Relaxed structures from a DFT study of W on Zn's site in MgZn3Se4 (P-43m)

They can include metastable forms and reference structures, such as a clean host or a free molecule. Learned potentials proposed many of the starting structures, and made any amorphous part.

A periodic cell (Mg6Se24WZn17, charge -4, net moment 4 μB), relaxed in DD-RSH-CAM with forces of up to 0.12 eV/Å left:
48
Lattice="-5.7376 -5.7376 5.7376 -5.7376 5.7376 5.7376 -5.7376 0 -11.4751" pbc="T T T"
Zn -8.587 0.041 -8.536
Se -7.149 1.593 -7.296
Mg -5.836 0.063 -5.788
Zn -8.569 3.029 -5.849
Mg -11.386 -5.671 -5.678
Zn -8.632 -2.755 -5.643
Mg -11.448 -0.072 -5.475
Se -10.04 1.767 -4.351
Se -10.07 -4.136 -4.175
Se -7.165 -1.368 -4.201
Se -4.307 1.381 -4.202
Zn -9.467 -0.578 -3.547
W -11.478 -2.133 -2.878
Zn -2.862 -0.088 -2.86
Zn -11.473 3.087 -2.871
Zn -5.844 2.819 -2.822
Zn -13.504 -0.63 -2.094
Se -7.309 1.397 -1.528
Se -4.298 -1.485 -1.424
Se -12.898 1.761 -1.406
Se -9.967 4.396 -1.405
Se -9.708 -1.466 -1.13
Mg -11.549 -0.079 -0.208
Mg -5.856 0.016 -0.058
Zn -8.596 2.814 -0.055
Zn -8.485 -3.022 0.187
Se -1.515 -1.351 1.403
Se -10.063 1.439 1.421
Se -4.355 1.394 1.44
Se -7.197 4.241 1.421
Se -12.905 -1.42 1.491
Se -7.153 -1.455 1.553
Zn -14.363 0.054 2.803
Zn -5.637 -2.886 2.864
Zn -8.63 0.047 2.874
Zn -5.773 2.832 2.886
Zn -11.488 2.86 2.858
Se -7.177 -4.338 4.227
Se -10.083 -1.461 4.217
Se -4.312 -1.393 4.308
Se -12.871 1.41 4.318
Se -7.191 1.418 4.333
Zn -8.739 -3.019 5.581
Mg -11.37 0.026 5.823
Zn -8.642 2.817 5.792
Se -7.558 -1.447 6.915
Se -9.928 1.426 7.293
Se -10.12 -1.39 9.938

A periodic cell (Mg6Se24WZn17, charge -4, net moment 2 μB), relaxed in DD-RSH-CAM:
48
Lattice="-5.7376 -5.7376 5.7376 -5.7376 5.7376 5.7376 -5.7376 0 -11.4751" pbc="T T T"
Zn -8.602 0.078 -8.556
Se -7.154 1.6 -7.282
Se -10.038 -1.34 -7.139
Zn -8.563 3.048 -5.891
Mg -5.83 0.067 -5.77
Mg -11.402 -5.661 -5.684
Zn -8.647 -2.706 -5.588
Mg -11.444 -0.103 -5.353
Se -10.007 1.774 -4.37
Se -10.074 -4.132 -4.176
Se -7.181 -1.323 -4.163
Se -4.32 1.38 -4.179
Zn -9.578 -0.588 -3.442
W -11.489 -2.216 -2.858
Zn -2.877 -0.104 -2.857
Zn -5.892 2.88 -2.875
Zn -11.47 2.999 -2.874
Zn -13.406 -0.588 -2.261
Se -7.313 1.441 -1.542
Se -4.308 -1.488 -1.418
Se -12.938 1.784 -1.369
Se -9.991 4.388 -1.416
Se -9.71 -1.583 -1.094
Mg -11.527 -0.096 -0.353
Mg -5.898 0.002 -0.076
Zn -8.603 2.832 -0.046
Zn -8.442 -3.079 0.217
Se -1.497 -1.352 1.429
Se -12.93 -1.339 1.426
Se -10.063 1.425 1.388
Se -4.407 1.385 1.443
Se -7.187 4.247 1.44
Se -7.148 -1.465 1.574
Zn -14.364 0.086 2.835
Zn -11.483 2.869 2.815
Zn -5.601 -2.855 2.894
Zn -8.618 0.061 2.88
Zn -5.753 2.862 2.943
Se -7.177 -4.35 4.201
Se -10.088 -1.465 4.186
Se -12.825 1.39 4.317
Se -7.168 1.42 4.372
Zn -8.792 -3.076 5.546
Mg -11.338 0.002 5.836
Zn -8.628 2.829 5.8
Se -7.538 -1.575 6.865
Se -9.918 1.441 7.299
Se -10.063 -1.321 9.92

A periodic cell (Mg6Se24WZn17, net moment 2 μB), relaxed in DD-RSH-CAM with forces of up to 0.23 eV/Å left:
48
Lattice="-5.7376 -5.7376 5.7376 -5.7376 5.7376 5.7376 -5.7376 0 -11.4751" pbc="T T T"
Se -7.2 -1.425 -10.001
Se -7.304 1.498 -7.124
Zn -8.51 -2.808 -5.816
Mg -11.486 -0.031 -5.693
Mg -5.742 0.036 -5.747
Zn -8.689 2.904 -5.674
Se -9.862 -4.29 -4.399
Se -7.17 -1.436 -4.279
Se -12.932 -1.498 -4.217
Se -10.043 1.447 -4.245
W -11.45 -3.09 -2.921
Zn -8.612 -0.012 -2.861
Zn -2.869 -0.002 -2.866
Zn -11.471 2.893 -2.874
Zn -5.729 2.857 -2.869
Se -7.185 -4.267 -1.454
Se -10.05 -1.505 -1.511
Se -4.279 -1.462 -1.456
Se -12.901 1.456 -1.498
Se -7.208 1.461 -1.463
Se -10.021 4.313 -1.465
Zn -8.605 -2.847 -0.009
Mg -11.482 -0.028 -0.032
Mg -5.748 -0.003 -0.005
Zn -8.619 2.879 -0.01
Se -10.026 1.448 1.433
Se -10 -4.271 1.455
Se -12.92 -1.471 1.462
Se -7.202 -1.453 1.467
Se -4.298 1.46 1.459
Se -7.202 4.275 1.462
Zn -5.746 -2.871 2.874
Zn -14.295 -0.009 2.876
Zn -8.612 0.014 2.871
Zn -2.901 0.014 2.879
Zn -11.463 2.865 2.856
Zn -5.755 2.855 2.881
Se -7.213 -4.264 4.288
Se -10.019 -1.452 4.278
Se -4.294 -1.451 4.282
Se -7.198 1.444 4.31
Se -4.313 4.286 4.28
Mg -5.747 -5.72 5.739
Mg -11.475 0.001 5.749
Zn -8.623 -2.852 5.752
Zn -8.599 2.88 5.752
Se -10.014 1.464 7.206
Zn -8.619 -0.003 8.617

A periodic cell (Mg6Se24WZn17, net moment 4 μB), relaxed in DD-RSH-CAM:
48
Lattice="-5.7376 -5.7376 5.7376 -5.7376 5.7376 5.7376 -5.7376 0 -11.4751" pbc="T T T"
Se -7.19 -1.413 -9.988
Se -9.984 -1.45 -7.19
Se -7.314 1.546 -7.123
Zn -8.475 -2.838 -5.831
Mg -5.739 0.074 -5.775
Mg -11.479 -5.664 -5.699
Zn -8.731 2.898 -5.652
Se -9.887 -4.203 -4.365
Se -7.141 -1.44 -4.305
Se -10.063 1.397 -4.236
W -11.478 -2.867 -2.89
Zn -8.593 -0.056 -2.869
Zn -2.869 -0.035 -2.866
Zn -11.47 2.879 -2.874
Zn -5.775 2.856 -2.898
Se -12.883 1.399 -1.51
Se -7.22 1.453 -1.473
Se -10.024 4.326 -1.486
Se -7.151 -4.274 -1.447
Se -9.895 -1.548 -1.372
Se -4.275 -1.47 -1.442
Mg -11.452 -0.063 -0.018
Mg -5.763 -0.009 -0.011
Zn -8.628 2.887 -0.031
Zn -8.502 -2.92 0.105
Se -10.016 1.453 1.427
Se -4.326 1.462 1.45
Se -7.206 4.265 1.447
Se -10.007 -4.291 1.483
Se -12.966 -1.454 1.455
Se -7.157 -1.447 1.522
Zn -5.704 -2.873 2.902
Zn -14.315 0.049 2.87
Zn -8.612 0.022 2.872
Zn -2.892 0.053 2.87
Zn -11.449 2.867 2.854
Zn -5.765 2.866 2.885
Se -10.069 -1.447 4.221
Se -7.209 -4.286 4.26
Se -7.204 1.455 4.311
Se -4.337 4.296 4.305
Zn -8.717 -2.919 5.634
Mg -5.766 -0.06 5.755
Mg -11.457 -0.007 5.757
Zn -8.59 2.887 5.771
Se -7.329 -1.535 7.106
Se -10.001 1.459 7.215
Zn -8.628 -0.049 8.611

A periodic cell (Mg6Se24WZn17, charge +1, net moment 1 μB), relaxed in DD-RSH-CAM:
48
Lattice="-5.7376 -5.7376 5.7376 -5.7376 5.7376 5.7376 -5.7376 0 -11.4751" pbc="T T T"
Se -7.207 1.47 -7.215
Zn -8.568 -2.833 -5.779
Mg -5.699 -0.013 -5.731
Zn -8.639 2.903 -5.706
Se -10.001 -4.266 -4.268
Se -7.183 -1.457 -4.291
Se -10.02 1.451 -4.285
W -11.475 -2.871 -2.874
Zn -8.563 0.032 -2.907
Zn -2.867 -0.016 -2.872
Zn -11.472 2.867 -2.874
Zn -5.729 2.862 -2.859
Se -7.18 -4.279 -1.469
Se -10.002 -1.482 -1.484
Se -4.276 -1.466 -1.463
Se -12.926 1.452 -1.462
Se -7.196 1.456 -1.461
Se -10.014 4.264 -1.464
Zn -8.566 -2.916 0.032
Mg -11.486 0.006 0.014
Mg -5.736 -0.01 -0.01
Mg -0.035 -0.012 -0.013
Zn -8.601 2.861 0.002
Se -10.006 1.444 1.449
Se -10.014 -4.279 1.465
Se -12.927 -1.465 1.461
Se -7.199 -1.46 1.451
Se -4.291 1.458 1.462
Se -7.198 4.27 1.457
Zn -2.898 -0.035 2.824
Zn -5.743 -2.876 2.851
Zn -14.31 -0.034 2.906
Zn -8.605 -0.01 2.865
Zn -11.452 2.863 2.858
Zn -5.757 2.862 2.871
Se -7.195 -4.28 4.264
Se -10.013 -1.459 4.28
Se -4.283 -1.464 4.27
Se -7.204 1.445 4.28
Se -4.29 4.28 4.283
Zn -8.645 -2.917 5.696
Mg -11.476 -0.01 5.743
Mg -5.725 0.007 5.715
Zn -8.609 2.862 5.726
Se -7.211 -1.481 7.212
Se -10.014 1.457 7.191
Se -7.195 4.263 7.194
Zn -8.646 0.032 8.636

A periodic cell (Mg6Se24WZn17, charge +1, net moment 3 μB), relaxed in DD-RSH-CAM:
48
Lattice="-5.7376 -5.7376 5.7376 -5.7376 5.7376 5.7376 -5.7376 0 -11.4751" pbc="T T T"
Se -7.192 -1.449 -10.008
Se -7.32 1.501 -7.189
Zn -8.505 -2.814 -5.807
Mg -5.721 0.031 -5.766
Mg -11.488 -5.71 -5.719
Mg -11.483 -0.031 -5.718
Zn -8.702 2.922 -5.677
Se -9.876 -4.253 -4.297
Se -7.15 -1.442 -4.304
Se -10.036 1.434 -4.261
W -11.471 -2.935 -2.885
Zn -8.536 0.028 -2.918
Zn -2.866 -0.012 -2.872
Zn -11.472 2.872 -2.874
Zn -5.723 2.858 -2.865
Se -7.157 -4.282 -1.464
Se -9.953 -1.507 -1.52
Se -4.271 -1.467 -1.467
Se -12.911 1.437 -1.486
Se -7.196 1.468 -1.461
Se -10.017 4.287 -1.473
Zn -8.545 -2.922 0.028
Mg -11.47 -0.031 -0.026
Mg -5.745 -0.016 -0.018
Zn -8.612 2.869 0
Se -12.919 -1.482 1.446
Se -10.016 1.433 1.432
Se -10.008 -4.277 1.453
Se -7.201 -1.458 1.457
Se -4.313 1.454 1.455
Se -7.201 4.269 1.459
Zn -2.938 -0.039 2.821
Zn -5.748 -2.874 2.857
Zn -14.264 -0.046 2.914
Zn -8.606 -0.001 2.865
Zn -11.444 2.861 2.85
Zn -5.763 2.859 2.877
Se -7.198 -4.274 4.279
Se -10.012 -1.458 4.273
Se -4.288 -1.477 4.287
Se -7.195 1.434 4.296
Se -4.323 4.294 4.295
Zn -8.666 -2.92 5.7
Zn -8.598 2.871 5.728
Mg -11.466 -0.016 5.751
Se -10.017 1.474 7.19
Se -7.271 -1.497 7.254
Zn -8.681 0.036 8.65
